We ran r2SCAN+rVV10//rev-vdW-DF2 on *SiH4 → *SiH3 + *H on Mo(321) predosed with iodine to 6.3 atoms nm⁻² (1.11 nm² surface supercell) (remark: the same calculation in rev-vdW-DF2 missed its lab check on clean surfaces' barriers; the clean surface's value is doubtful) and found that its energy of the transition state less that on the clean surface, both relative to the gas is 1.30 eV.
When a complex of a boron atom occupying a carbon lattice site and a scandium atom occupying a silicon lattice site (B_C–Sc_Si) in 4H-SiC (most stable configuration of each charge state) is calculated with DFT-HSE06 (remark: the pair may not be bound; its two charges lie on unlike sites or axes; not checked against measurements), the transition level above the valence band top at a hydrostatic volume change of -1.5% (-1/-2) is 2.441 eV, the transition level above the valence band top at a hydrostatic volume change of +1.5% (-1/-2) is 2.391 eV, the transition level above the valence band top at -2% biaxial strain in the (001) plane (-1/-2) is 2.616 eV, the transition level above the valence band top at +2% biaxial strain in the (001) plane (-1/-2) is 2.088 eV, the transition level above the valence band top at -1% strain under uniaxial stress along [100] in the most favourable orientation (-1/-2) is 2.427 eV and the transition level above the valence band top at +1% strain under uniaxial stress along [100] in the most favourable orientation (-1/-2) is 2.379 eV.
We ran binary-encounter-Bethe (BEB) theory on Hartree-Fock orbitals with an ωB97M-V threshold on gaseous In(NH2) (name: amidoindium) (remark: not checked against measurements) and found that its electron-impact ionization rate coefficient (Maxwellian electrons, kT = 2 eV) is 6.1e-16 m³/s, its electron-impact ionization rate coefficient (Maxwellian electrons, kT = 3 eV) is 3.5e-15 m³/s and its electron-impact ionization rate coefficient (Maxwellian electrons, kT = 5 eV) is 1.6e-14 m³/s.
When the reaction cyclo[C(CH2CH3)CH(O)CHCHCH]* → cyclo[C(CHCH3)CH(O)CHCHCH]* + H* on Rh(100) is calculated with optB88-vdW//rev-vdW-DF2 (remark: not checked against measurements), the reaction energy (each species adsorbed separately) is -0.08 eV.